Simulation summary

| compound | symmetry | method | remark | result |
|---|---|---|---|---|
| ThPt$_{12}$ | I4/mmm, tetragonal | PBEsol | - | formation energy -0.29 eV per atom |
| LuB2C2 | Pbam | r2SCAN, harmonic | - | lowest optical phonon at Γ (negative if imaginary) by r2SCAN 100 cm⁻¹; highest phonon at Γ without the LO shift by r2SCAN 1201 cm⁻¹; lowest phonon among the waves that double the cell (negative if imaginary) by r2SCAN 59 cm⁻¹; most imaginary phonon (negative, or 0 if there is none) by r2SCAN 0 cm⁻¹; top of the phonon spectrum by r2SCAN 1201 cm⁻¹; mean phonon frequency by r2SCAN 600 cm⁻¹ |
| ZrRuTe(331) surface | F$\bar{4}$3m, cubic | r2SCAN | may be polar | surface energy 1.57 J/m² |
| LiCu$_{2}$Cd$_{2}$In$_{3}$Se$_{8}$ | Pmm2, orthorhombic | DD-r2SCANH with spin-orbit coupling | - | calculated band gap 1.08 eV |